DFT results

Formula & Space group & Case & Functional & Remark & Result \\
\hline
Sc$_4$AuZn$_3$ & P4/mmm & - & DFT (r2SCAN) & - & cell parameter a 4.729 Å; c-axis length 6.671 Å; D$_{calc}$ 6.378 g cm⁻³; avg. NN distance r$_{NN}$ 2.889 Å \\
HfZnIn$_2$ & P4/mmm & - & DFT (r2SCAN) & - & DOS near E$_F$ (about ±0.2 eV) 0.283 states/eV per atom \\
SiS$_2$ & P2$_1$/c & - & TPSSh & - & calculated minimum vertical band gap 4.126 eV \\
Ag$_2$CuNbTe$_4$ & P$\bar{4}$2m & - & PET-OMAD-S (machine-learned potential) & - & Hill-averaged shear modulus G$_H$ 13.11 GPa; polycrystalline Young's modulus (Hill) 33.26 GPa; elastic constant C$_{11}$ 47.47 GPa; elastic constant C$_{12}$ 12.73 GPa; elastic constant C$_{13}$ 11.84 GPa; elastic constant C$_{33}$ 47.31 GPa \\
SnSi5 & I-4m2 & - & WC & - & enthalpy of formation 0.09 eV/atom \\
Cu5Bi & C2/m & - & DFT (r2SCAN) & - & mean atomic volume 14.3 A^3/atom \\
ScC$_2$ & P6/mmm & - & HSE03 & - & mean atomic volume 8.2 A^3/atom \\
Cd$_2$OS & Cm & - & hybrid DFT (HSE06) & - & calculated band-gap energy 1.21 eV \\
V$_3$Ag$_4$ & P6/mmm & - & PET-MAD-S 1.6 (machine-learned potential) & - & bulk modulus K 112 GPa \\
CdZn$_3$S$_2$Se$_2$ & P3m1 & - & PET-OMAD-S (machine-learned potential) & - & lowest zone-centre optic mode frequency (negative when imaginary) 36.54 1/cm; κ$_l$,avg (300 K) 8.322 W/m-K; 300 K lattice thermal conductivity (LTC) transverse to the c axis 9.231 W/m-K; c-axis lattice thermal conductivity at room temperature 6.503 W/m-K; mean phonon thermal conductivity κ$_{ph}$ at room temperature, excluding phonon-isotope scattering 8.603 W/m-K \\
AuPO$_4$ & C2/c & - & DFT (PBEsol) & - & calculated band-gap energy 1.80 eV \\
In3NPAs & P3m1 & at 2 GPa & SCAN & - & DOS near E$_F$ (about ±0.2 eV) 0.100 states/eV per atom \\
Cs$_2$PbSe$_2$O$_8$ & R$\bar{3}$m & - & DFT (r2SCAN) & without LO-TO splitting & highest-frequency Γ mode without LO–TO splitting 911 1/cm \\
InSbO$_2$ & R$\bar{3}$m & - & hybrid DFT (HSE06) & - & lowest zone-centre optic mode frequency (negative when imaginary) 76.50 1/cm \\
Ti4Ru & I4/m & - & hybrid DFT (HSE06) & - & calculated band-gap energy 0.00 eV \\
MgZnS$_2$ & Pna2$_1$ & -0.5% equibiaxial strain in (001) & DFT (PBEsol) & - & mean atomic volume 20.7 A^3/atom \\